* a free-standing (011) film of 5 cation layers cut from polar orthorhombic (Pmn21) HfO2, indexed on a 3.4 × 5.1 × 3.8 Å cell, at +1.5% biaxial strain, bare: LDA on r2SCAN+rVV10 geometries (remark: not checked against measurements; includes the effect of the field from its faces' net charge) excess energy per surface area (mean of both faces, relative to the equally strained crystal) 1.395 J/m², energy relative to the bulk monoclinic (P21/c) phase without strain 521.9 meV per cation
* a free-standing (100) film of 8 cation layers cut from tetragonal (P42/nmc) Hf0.5Zr0.5O2, indexed on a 3.6 × 3.6 × 5.2 Å cell, Hf and Zr in alternate planes, bare: one-shot HSE06 on r2SCAN+rVV10 orbitals and geometries (remark: not checked against measurements; the film left that phase as it relaxed, and what it became depends on the search) excess energy per surface area (mean of both faces, relative to the crystal) 1.168 J/m², energy relative to the bulk monoclinic (P21/c) phase 463.5 meV per cation